Calculated properties

RPBE//rev-vdW-DF2 run on SiH3Cl adsorbed on Si-terminated IrSi(011) (axes b < a < c) precovered with 2.5 CH2CHCH2 per nm², 1.57 nm² surface supercell (remark: the same calculation in rev-vdW-DF2 missed its lab check on clean surfaces) finished: adsorption energy (negative if bound) = 0.20 eV